First-principles data

DFT (PBEsol) run on hexagonal As2 Hf4 P1 Sb1 (P6̄m2), Bi_Sb, substituted fraction x = 1/4 finished: density of states within about 0.4 eV of the Fermi level = 0.282 states/eV per atom
rev-vdW-DF2 run on rhombohedral H6 Li4 Ru1 (R3̄c), Oᵢ⁰, 44-atom supercell, elemental reference states (remark: doubtful: it includes the strain energy of another functional's geometry) finished: formation energy = -2.63 eV
r2SCAN+rVV10+SOC run on LaInPo2 (Amm2), (110) surface, 9.7 Å film (remark: doubtful: it includes the strain energy of another functional's geometry) finished: surface energy = 0.55 J/m²
HSEsol run on Ti2Ni2Al (P4/mbm), (101) surface, 9.6 Å film (remark: doubtful: it includes the strain energy of another functional's geometry) finished: surface energy = 2.40 J/m²